Calculated properties

Compound & Space group & Theory & Maximum polar-mode LO frequency ω$_{LO}$ [cm^-1] \\
\hline
GaRhO3 & R-3 & r²SCAN & 673 \\
chalcopyrite Ga$_{0.5}$Al$_{0.5}$N & - & r²SCAN & 844 \\
Ca2ScAlSe5 & Cmc21 & r²SCAN & 440 \\
BaMgVF$_6$ & #163 & r2SCAN+U and HSE06 & 529 \\
ilmenite-type zinc tin trioxide & #148 & r²SCAN & 649 \\
Cs$_2$PtH$_4$ & #136 & r²SCAN & 1707 \\
LiMnF$_4$·H$_2$O & #62 & r2SCAN+U and HSE06 & 3752 \\
wurtz-kesterite Li$_2$CoSnS$_4$ & - & r2SCAN and PBEsol+U & 410 \\
lutetium metaphosphate & #9 & r²SCAN & 1332 \\
strontium orthoborate & #58 & r²SCAN & 1342 \\
Ca4GeN4 & P-1 & r²SCAN & 692 \\
Ba$_3$BiP & #62 & r2SCAN and r2SCAN+rVV10 & 244 \\
cubic ruthenium ditelluride & - & r²SCAN & 260 \\
Ca2SnVO6 & P21/c & r2SCAN+U and HSE06 & 771 \\
normal spinel magnesium orthostannate & - & r²SCAN & 741 \\
NbSb3(PO4)6 & R3 & r²SCAN & 1243 \\
zinc indium telluride & #121 & r2SCAN and r2SCAN+rVV10 & 196 \\
SrVF$_6$ & #2 & r2SCAN+U and HSE06 & 734 \\
gallium orthovanadate & #82 & r²SCAN & 1010 \\
BaMn$_3$(PO$_4$)$_3$ & #74 & r2SCAN+U and HSE06 & 1183 \\
BaGaAsO & #186 & r²SCAN & 636 \\
SrCa$_2$V$_2$O$_8$ & #148 & r²SCAN & 975 \\
Rb$_2$PdTe$_2$ & #71 & r2SCAN and r2SCAN+rVV10 & 202 \\
LiGdSe$_2$ & #166 & r2SCAN and PBEsol & 297 \\